DFT results

delafossite silver aluminium oxide in R-3m
functional: r²SCAN+rVV10
onset of strong absorption (10 per μm): 3.319 eV
reflectance at 589 nm: 17.86 %
refractive index at 589 nm: 2.464
extinction coefficient at 589 nm: 0.000
refractive index at 193 nm: 0.955
extinction coefficient at 193 nm: 1.112

CsICl6 in R-3m
functional: TASK
onset of strong absorption (10 per μm): 3.078 eV
reflectance at 589 nm: 13.12 %
refractive index at 589 nm: 2.136
extinction coefficient at 589 nm: 0.000
refractive index at 193 nm: 0.001
extinction coefficient at 193 nm: 1.182

ordered LiCl0.75Br0.25 in Pm-3m
functional: DFT-r2SCAN
onset of strong absorption (10 per μm): 7.439 eV
reflectance at 589 nm: 8.040 %
refractive index at 589 nm: 1.792
extinction coefficient at 589 nm: 0.000
refractive index at 193 nm: 2.170
extinction coefficient at 193 nm: 0.000

Bi2GeO5 in Cmc21
functional: DFT-HSE06
onset of strong absorption (10 per μm): 5.070 eV
reflectance at 589 nm: 13.93 %
refractive index at 589 nm: 2.191
extinction coefficient at 589 nm: 0.000
refractive index at 193 nm: 2.586
extinction coefficient at 193 nm: 1.451